Calculated properties

Compound & Space group & Case & Functional & Remark & Ionization potential (IP) [eV] \\
\hline
(11-1)-oriented Mg$_2$PdF$_8$ surface & #12 & outermost layer F, subsurface F, from the bulk band edges & r²SCAN & - & 10.21 \\
BaRe2O8·H2O & P-1 & (001) surface, ending in 2 H over 2 O, from the bulk band edges & r²SCAN & - & 7.41 \\
(001)-oriented Ba$_3$In$_2$O$_5$Cl$_2$ surface & #139 & outermost layer Cl, subsurface Ba, from the bulk band edges & r²SCAN & - & 5.64 \\
(111)-oriented BaMgCoF$_6$ surface & #15 & outermost layer F, subsurface F and Co, from the bulk band edges & HSE06 & - & 6.65 \\
AgAsS & Pnma & (010) surface, ending in half a plane of AgAsS over AgAsS, from the bulk band edges & HSE06 & - & 4.85 \\
(021)-oriented CoC$_4$N$_2$H$_4$Cl$_2$ surface & #65 & outermost layer 0.5 Cl (out of C$_2$Cl), subsurface 2 H, C$_2$Cl$_{0.5}$ (out of C$_2$Cl) and CoN$_2$, from the bulk band edges & HSE06 & - & 7.04 \\
(20-1)-oriented Cs$_2$GeSe$_3$ surface & #12 & outermost layer Cs, subsurface Se, from the bulk band edges & HSE06 & - & 3.84 \\
(111)-oriented NaCuF$_3$ surface & #14 & outermost layer 2 F, subsurface F, from the bulk band edges & r²SCAN & - & 6.29 \\
RbNdW2O8 & C2/c & (20-1) surface, ending in O (out of 3 O) over 2 O (out of 3 O), W, O, RbNd, O, W, 3 O, 3 O and W, from the bulk band edges & HSE06 & 4f levels left out & 7.66 \\
(110)-oriented double perovskite Ba$_2$NiMoO$_6$ surface & #225 & outermost layer 2 O, subsurface Ba$_2$NiMoO$_2$, from the bulk band edges & r2SCAN+U & - & 6.30 \\
KPb2Br5 & I4/mcm & (101) surface, ending in half a plane of Br over Br and Pb, from the bulk band edges & HSE06 & - & 7.06 \\
BaZnMnF6 & P312 & (10-10) surface, ending in half a plane of BaF2 over Zn, from the bulk band edges & r2SCAN+U & - & 5.86 \\
(001)-oriented K$_4$Ru$_2$OCl$_{10}$ surface & #139 & outermost layer half a plane of K, subsurface Cl, from the bulk band edges & HSE06 & - & 6.11 \\
(010)-oriented Ag$_2$GeS$_3$ surface & #36 & outermost layer Ag$_2$S, subsurface Ge, from the bulk band edges & r²SCAN & - & 5.75 \\
(10-10)-oriented Al$_2$WO$_6$ surface & #162 & outermost layer AlO$_2$, subsurface WO$_2$, from the bulk band edges & HSE06 & - & 6.82 \\
(110)-oriented orthorhombic BaNb$_2$O$_6$ surface & #20 & outermost layer 2 O, subsurface Ba, from the bulk band edges & r²SCAN & - & 6.48 \\
LaCuMnSe3 & P21/m & (100) surface, ending in Se over Mn, Se and La, from the bulk band edges & r²SCAN & - & 5.58 \\
La₃GaOS₅(100) surface & Pnma & S termination above Ga, from the bulk band edges & r²SCAN & - & 6.18 \\
(001)-oriented Sr$_2$HfGeO$_6$ surface & #123 & outermost layer SrO, subsurface GeO$_2$, from the bulk band edges & HSE06 & - & 4.72 \\
(010)-oriented Ga$_3$Al$_2$P$_3$S$_3$ surface & #25 & outermost layer S, subsurface Al, from the bulk band edges & r²SCAN & - & 6.69 \\
(010)-oriented BaAl$_2$Se$_4$ surface & #66 & outermost layer half a plane of Ba, subsurface Se, from the bulk band edges & HSE06 & - & 4.67 \\
Al2(B3O7)(OH) & Pnma & (011) surface, ending in Al over H, from the bulk band edges & r²SCAN & - & 8.74 \\
(110)-oriented Bi$_2$TeO$_6$ surface & #64 & outermost layer O, subsurface Bi, from the bulk band edges & r²SCAN & - & 7.10 \\
(001)-oriented Dy$_2$Cu(SO$_4$)$_2$(TeO$_3$)$_2$ surface & #2 & outermost layer Dy, subsurface O, from the bulk band edges & HSE06 & 4f levels left out & 8.17 \\